Simulation summary

r2SCAN on HSE06 geometries run on monoclinic hafnium dioxide (P2_1/c, #14), S replacing O next to Sr replacing Hf, charge +1, spin 1/2, on the O site with 3 Hf at a mean 2.08 Å, about C1 symmetry, nucleus: Hf with 7 O at 2.09 to 2.25 Å and 1 S at 2.57 Å, 2.57 Å from the atom with the most spin (remark: this charge is never the stable one; the isotropic part lacks core polarization) finished: isotropic hyperfine coupling constant of ¹⁷⁷Hf = -6.98 MHz, dipolar ¹⁷⁷Hf hyperfine coupling constant T (A∥ = a_iso + 2T) = 0.35 MHz
DD-PBE0 on HSE06 geometries run on alpha-Al2O3 (R-3c), Hf on Al's site next to a vacancy of Al, charge 0, spin 1, about C1 symmetry, nucleus: Hf with 6 O at 1.90 to 2.25 Å, part of the defect, 3.48 Å from the atom with the most spin (remark: the isotropic part lacks core polarization) finished: isotropic hyperfine coupling constant of ¹⁷⁷Hf = -0.42 MHz, dipolar ¹⁷⁷Hf hyperfine coupling constant T (A∥ = a_iso + 2T) = 0.04 MHz
hybrid DFT (HSE06) run on HfZrO4 (hafnium zirconate) (Pc, #7), La replacing Zr next to an O monovacancy, polar orthorhombic phase, Hf and Zr in alternate (001) planes, charge 0, spin 1/2, on the O site with 1 Hf and 2 Zr at a mean 2.11 Å, about C1 symmetry, nucleus: Hf with 7 O at 2.03 to 2.26 Å, 3.51 Å from the atom with the most spin (remark: the isotropic part lacks core polarization) finished: isotropic hyperfine coupling constant of ¹⁷⁷Hf = 21.8 MHz, dipolar ¹⁷⁷Hf hyperfine coupling constant T (A∥ = a_iso + 2T) = 0.69 MHz
DD-PBE0 on HSE06 geometries run on hafnon (hafnium orthosilicate), B replacing Si next to Y replacing Hf, charge -1, spin 1/2, about Cs symmetry, nucleus: Hf with 8 O at 2.10 to 2.26 Å, 4.19 Å from the atom with the most spin (remark: the isotropic part lacks core polarization) finished: isotropic hyperfine coupling constant of ¹⁷⁷Hf = 26.6 MHz, dipolar ¹⁷⁷Hf hyperfine coupling constant T (A∥ = a_iso + 2T) = 4.66 MHz
DD-PBE0 on HSE06 geometries run on monoclinic ZrO2 (P21/c), Hf on Zr's site next to Y on Zr's site, charge +1, spin 1, about C1 symmetry, nucleus: Hf with 7 O at 2.04 to 2.26 Å, part of the defect, 3.83 Å from the atom with the most spin (remark: the isotropic part lacks core polarization) finished: isotropic hyperfine coupling constant of ¹⁷⁷Hf = -0.01 MHz, dipolar ¹⁷⁷Hf hyperfine coupling constant T (A∥ = a_iso + 2T) = 0.04 MHz
r2SCAN on HSE06 geometries run on wurtzite AlN (P63mc), Hf on Al's site next to Sc on Al's site, charge -1, spin 1, about Cs symmetry, nucleus: Hf with 5 N at 2.05 to 2.79 Å, part of the defect and with the most spin (remark: hardly checked against measurements for such a metal; the orbital term is left out, and may be large; the isotropic part lacks core polarization) finished: isotropic hyperfine coupling constant of ¹⁷⁷Hf = 54.4 MHz, dipolar ¹⁷⁷Hf hyperfine coupling constant T (A∥ = a_iso + 2T) = 5.55 MHz
r2SCAN on HSE06 geometries run on α-quartz silicon dioxide, Al replacing Si next to Hf replacing Si, charge 0, spin 1/2, about C1 symmetry, nucleus: Hf with 4 O at 1.90 to 2.01 Å, part of the defect, 2.01 Å from the atom with the most spin (remark: HSE06, which gave the structure, may spread the hole too far; the isotropic part lacks core polarization) finished: isotropic hyperfine coupling constant of ¹⁷⁷Hf = -19.9 MHz, dipolar ¹⁷⁷Hf hyperfine coupling constant T (A∥ = a_iso + 2T) = 5.25 MHz